DFT results

Within r2SCAN, the (10-10) surface of Co2NiGa3 (P-3m1) (10.5 Å film) is found to have a total magnetic moment per atom of 0.34 μ_B/atom.
the strontium arsenide SrAs₃ (C2/m) was studied in r²SCAN+SOC, where its mean density of states in a window of roughly ±0.4 eV centred on E_F equals 0.086 states/eV per atom.
Within LDA, the (010) surface of BaAg2Te2 (Pnma) (9.2 Å film) is found to have an ionization potential (IP) of 4.49 eV.
A P_S center (site 3 of 4) in ordered TaW₀.₅Mo₀.₅S₄ (Imm2) (1 in 16) was studied in mBEEF (remark: doubtful: it includes the strain energy of another functional's geometry), where its substitution energy E_sub equals 2.15 eV.
Within optB88-vdW, the (11-20) surface of V2ZnN (R-3m) (7.1 Å film) is found to have a mean density of states in a window of roughly ±0.2 eV centred on E_F of 0.693 states/eV per atom.
Within PBEsol, the (100) face of ThCr2Si2-type Ir₂GdSi₂ (6.1 Å film) (remark: not the ground state) is found to have a mean density of states in a window of roughly ±0.2 eV centred on E_F of 0.628 states/eV per atom, a near-E_F spin polarization of -9.74 % and a maximum local spin moment of 7.004 μB.
Ta5Mo (P-3m1) was studied in PBEsol (remark: without LO-TO splitting), where its highest optical phonon frequency at Γ equals 202 1/cm.
A 2D slab of indium sulfide In₂S₃ (Pbam) (1 layer) was studied in LDA, where its directional harmonic mean hole mass ⟨1/m_h*⟩⁻¹ equals 0.615 m_0.
A 2D slab of ordered Hf₀.₇₅Ti₀.₂₅S₂ (R3̄m) (2 layers) was studied in rVV10, where its CBM depth below vacuum equals 5.70 eV.
Within LDA, a Pt_Fe center in Nb-Fe-Ni-Ga compound NbFeNiGa (I4̄m2) (1 in 8) is found to have a mean density of states in a window of roughly ±0.4 eV centred on E_F of 0.762 states/eV per atom.
Within LDA, a Ru_Sn center in cubic SnBaO₃ (1 in 8) (remark: doubtful: it includes the strain energy of another functional's geometry) is found to have a substitution energy E_sub of 2.51 eV.
The (100) face of Co-Pt-Ni compound Co₂PtNi₈ (C2/m) (12.3 Å film) was studied in HSE06, where its work function Φ equals 4.02 eV.